We ran PET-MAD-S 1.6 (machine-learned potential) on ScInN2 in Pmmn (remark: without LO-TO splitting) and found that its top zone-centre optical mode is 594 cm^-1.

We ran PET-OMat-S (machine-learned potential) on MoRuGe2 in P21 (remark: without LO-TO splitting) and found that its top zone-centre optical mode is 296 cm^-1.

We ran MEAM (force field) on Ni3Al4 in C2/m (remark: doubtful: it relaxed to a cell whose proportions differ from the given one's by over 8%; without LO-TO splitting) and found that its top zone-centre optical mode is 417 cm^-1.

We ran MACE-MPA-0 (machine-learned potential) on the hafnium titanium nitride HfTi2N3 in I4/mmm, tetragonal (remark: without LO-TO splitting) and found that its top zone-centre optical mode is 561 cm^-1.

When BiSb5Se2Te7 in Cm, monoclinic is calculated with SevenNet-l3i5+D3(BJ) (machine-learned potential) (remark: without LO-TO splitting), the top zone-centre optical mode is 174 cm^-1.

We ran SevenNet-0 (machine-learned potential) on SnPtS4 in Imma (remark: without LO-TO splitting) and found that its top zone-centre optical mode is 329 cm^-1.

We ran MACE-MPA-0 (machine-learned potential) on intermetallic PdNi in C2/m, monoclinic (remark: without LO-TO splitting) and found that its top zone-centre optical mode is 241 cm^-1.

When Hf6C5 in C2/m is calculated with PET-OMAD-S (machine-learned potential) (remark: without LO-TO splitting), the top zone-centre optical mode is 662 cm^-1.

When Ni2GeSi in Pmm2 is calculated with MACE-MPA-0 (machine-learned potential) (remark: without LO-TO splitting), the top zone-centre optical mode is 323 cm^-1.

When the yttrium scandium indium nitride YScInN3 in P3m1, trigonal is calculated with GGA-PBEsol (remark: without LO-TO splitting), the top zone-centre optical mode is 587 cm^-1.

When ordered YSc0.5Al0.5N2 in R3m, rhombohedral is calculated with PET-OMAD-S (machine-learned potential) (remark: without LO-TO splitting), the top zone-centre optical mode is 646 cm^-1.

When intermetallic AgCuIn4 in Cmme, orthorhombic is calculated with GGA-PBEsol (remark: without LO-TO splitting), the top zone-centre optical mode is 215 cm^-1.

We ran PET-MAD-S 1.6 (machine-learned potential) on MoSi3C4 in P3m1 (remark: without LO-TO splitting) and found that its top zone-centre optical mode is 838 cm^-1.

When β-Sn3N4 in P63/m is calculated with PET-OMat-S (machine-learned potential) (remark: without LO-TO splitting), the top zone-centre optical mode is 734 cm^-1.

When CHfN2Ti2 in I4/mmm, tetragonal is calculated with GGA-PBE (remark: without LO-TO splitting), the top zone-centre optical mode is 623 cm^-1.

When ScNbSi2 in Pmc21 is calculated with MACE-MPA-0 (machine-learned potential) (remark: without LO-TO splitting), the top zone-centre optical mode is 371 cm^-1.

We ran GGA-PBEsol on the rhodium iridium oxide RhIrO4 in Cmmm, orthorhombic (remark: without LO-TO splitting) and found that its top zone-centre optical mode is 758 cm^-1.

We ran MACE-MPA-0 (machine-learned potential) on Fe2RhCo in Cmcm (remark: without LO-TO splitting) and found that its top zone-centre optical mode is 275 cm^-1.

We ran GGA-PBEsol on CoCu in P-6m2 (remark: without LO-TO splitting) and found that its top zone-centre optical mode is 277 cm^-1.

When the hafnium tungsten oxide HfWO4 in Cmmm, orthorhombic is calculated with MACE-MPA-0 (machine-learned potential) (remark: doubtful: it relaxed to a cell whose proportions differ from the given one's by over 8%; without LO-TO splitting), the top zone-centre optical mode is 664 cm^-1.

When Pb2Se2SnTe in Imm2, orthorhombic is calculated with PET-MAD-S 1.6 (machine-learned potential) (remark: without LO-TO splitting), the top zone-centre optical mode is 121 cm^-1.

When ordered Ta0.5Nb0.5P in Cm, monoclinic is calculated with PET-OMat-S (machine-learned potential) (remark: without LO-TO splitting), the top zone-centre optical mode is 417 cm^-1.

When AsBaBr in Cc, monoclinic is calculated with PET-OMat-S (machine-learned potential) (remark: without LO-TO splitting), the top zone-centre optical mode is 113 cm^-1.

When intermetallic AgInSn in P3m1, trigonal is calculated with GGA-PBEsol (remark: without LO-TO splitting), the top zone-centre optical mode is 140 cm^-1.